Simulation summary

Crystal	Symmetry	Case	Theory	Theoretical widest gap near the Fermi level [eV]	Theoretical gap between filled and empty levels [eV]	lab value
tetragonal ordered In$_{0.8}$Ga$_{0.2}$P	I$\bar{4}$	neutral H interstitial, 30-atom cell	r²SCAN	1.207	0.000	undoped In0.8Ga0.2P (alloy, F-43m): band gap = 1.54 eV (single crystal, 300 K, direct, absorption)